When gaseous NbO(OH)3 (name: trihydroxooxoniobium) is calculated with ωB97M-V//ωB97X-D3(BJ), the O 2p character of the orbital vacated on vertical ionization is 99 % and the root-mean-square radius of the orbital emptied on vertical ionisation is 2.0 Å. When an O atom (neighbours In at 2.05 Å (which has 4 O), In at 2.25 Å (6 O), In at 2.27 Å (6 O), Zn at 2.28 Å (4 O); 1.96 Å from the defect) at an O vacancy (charge +2; the missing O was bonded to 1 In and 3 Zn; nearest metals Zn at 1.9 Å, Zn at 2.1 Å, In at 2.2 Å, Zn at 2.5 Å and Zn at 3.6 Å) in amorphous InGaZnO_x (In/Ga/Zn molar ratio 1/1/4) is calculated with DFT-r2SCAN (remark: such values missed their lab check; a learned potential made the glass), the ¹⁷O quadrupolar coupling constant C_Q is 2.66 MHz and the electric field gradient asymmetry parameter is 0.70. When a 2-atom tantalum nucleus on the clean distorted cubic TaN(100) surface (lowest-energy structure found, unreacted with the surface) is calculated with RPBE (remark: the same calculation in r2SCAN+rVV10 missed its lab check; rests on an intact structure that is metastable against reacting with the surface; a soft, vacancy-free slab, unlike the real crystal), the Eb/n relative to isolated adatoms (positive = attractive) is 0.91 eV, the E_detach (one atom to an isolated adatom) is 1.82 eV, the E/atom above the bulk metal is 2.24 eV and the binding energy per atom relative to free atoms (positive = bound) is 5.23 eV. When a surface Ru atom (bonded to 9 Ru, and to N of the adsorbate; 1.1 Å below the adsorbate-free surface's top heavy atom) beside intact adsorbed SiH3(NMe2) on (2×2)-O/Ru(0001) (0.25 ML, hcp hollow) (adsorption density 0.99 nm⁻²) is calculated with RPBE ΔSCF on r²SCAN+rVV10 geometries (remark: its lab check passed, but had no case like this; at best metastable, as a reacted form is lower), the ruthenium 3d5/2 electron binding energy below the Fermi level after calibration against a single experimental peak is 279.64 eV and the Ru 3d5/2 chemical shift referenced to the substrate's own Ru 3d5/2 line is -0.35 eV. We ran r²SCAN + one-dimensional multiphonon theory with HSE06 coupling on interstitial Ir in α-Al2O3 [R-3c] (net spin 0 μB at charge +3 and 1 μB at charge +2, in a metastable form at charge +2) (remark: the same atoms are lower as another defect; the carrier changes its orbital on the way; from an extrapolated curve; other routes probably dominate; such values missed their lab check badly, and real capture can be far faster) and found that its direct non-radiative multiphonon capture cross-section for electrons at 300 K, defect initially in charge state +3 is 1.1e-15 cm². When Si substituting for Ge at the (111) coherent twin boundary in Ge (germanium) [Fd-3m] (in the q = 0 charge state) is calculated with r²SCAN (VASP), the Bader charge of Si at the site nearest the fault plane is 0.3 e, the minimum Si–Ge separation for the site nearest the fault plane is 2.418 Å, the distance of the Si atom from its nominal position when occupying the site nearest the fault plane is 0.00 Å, the Bader charge of Si far from the fault is 0.3 e, the distance from Si to its nearest Ge neighbor in the bulk-like region far from the fault is 2.418 Å and the off-site shift Δr(Si) at a site remote from the fault is 0.00 Å. When an O atom (bonded to 1 In, 1 Ga and 1 Zn; 3.26 Å from the defect) at an O vacancy (charge +2; the missing O was bonded to 1 In, 1 Ga and 1 Zn; nearest metals Ga at 2.1 Å, In at 2.4 Å, Zn at 2.4 Å, Zn at 2.8 Å and In at 3.2 Å) in low-density non-crystalline InGaZnO4 (mass density 5.24 g/cm³) is calculated with HSE06 on r²SCAN geometries (remark: such values missed their lab check; a learned potential made the glass), the ¹⁷O quadrupolar coupling constant C_Q is 3.15 MHz. We ran DFT-r2SCAN on an O vacancy in amorphous In-Ga-Zn oxide (In:Ga:Zn = 1:1:2) (162-atom sample no. 6) (remark: a learned potential made the glass; not checked against measurements) and found that its long-range migration enthalpy Em from the ground-state site, q = +2 is 1.21 eV.